DFT results

* SrB₂PbO₆ (#148), +3% biaxial strain in the (0001) plane: EV93 calculated E_g 2.28 eV
* Al₅N₃O₃ (#25): AM05 calculated E_g 3.37 eV
* C₈H₈BrNSe₂ (#4): HSE06+D3(BJ) calculated E_g 2.03 eV
* CdS (R3m), -1.5% uniaxial strain along [1-100]: HSE06 calculated E_g 2.17 eV [measured: unstrained CdS (wurtzite, P63mc): band gap 2.42 eV (at Γ)]
* LaTlSe2 (R-3m): r²SCAN calculated E_g 2.00 eV
* ScGaAl₂N₄ (#6), Pm order with 62% unlike pairs: DD-r2SCANH calculated E_g 5.07 eV
* C10H4N2S2 (P21/c), +3% biaxial strain in the (010) plane: DD-r2SCANH calculated E_g 3.86 eV
* V2MoO6 (P-31m): HSE03 calculated E_g 0.00 eV